Calculated properties

We ran LAK on r2SCAN geometries on an H atom (neighbours In at 1.74 Å (which has 5 O), In at 2.14 Å (4 O); nearest O at 2.62 and 2.71 Å) at interstitial H (charge -1; as H on metal; nearest metals In at 1.7 Å, In at 2.1 Å, In at 3.1 Å, In at 3.5 Å and Ga at 4.0 Å) in non-crystalline In–Ga–Zn oxide with [In]:[Ga]:[Zn] = 3:1:1 (remark: such values missed their lab check, which had only other elements; a learned potential made the glass; usually not the lowest form at this charge; includes a lasting rearrangement of the glass) and found that its ²H quadrupole coupling C_Q (eQV_zz/h) is 0.073 MHz and its electric-field-gradient (EFG) asymmetry η is 0.19.